Crystal; Symmetry; Case; experimental value; Functional; Remark; Formation energy [eV atom⁻¹]
Cd6As3P; R-3m; -; -; DFT-PBE; doubtful: it includes the strain energy of another functional's geometry; 0.10
Al3B4N7; Cm; -; -; r2SCAN+rVV10; -; -1.05
Ag2PbGeS4; Ama2; -; Ag2PbGeS4 (phase not stated): formation enthalpy -303.6 kJ/mol (298 K, saturated solid solution based on the compound, extrapolated from 240-290 C, EMF); DFT-PBEsol; -; -0.32
Li2CaV2O7; Cmcm; -; -; PBE+U; -; -2.57
ZrC; P6_3mc, No. 186; -; ZrC (B1, Fm-3m): formation enthalpy -181.7 kJ/mol (298 K); PET-MAD-S 1.6 (machine-learned potential); -; -0.46
HfZrTi2Si4; Pm, No. 6; -; -; DFT-PBEsol; -; -0.89
CoZnO2; Cm, No. 8; -; -; BLYP; -; -1.23
beta-BiI; -; initialized in form 1 of C2/m; formation enthalpy -13.33 kcal/mol (298 K); PET-OMat-S (machine-learned potential); doubtful: it includes the strain energy of another functional's geometry; -0.35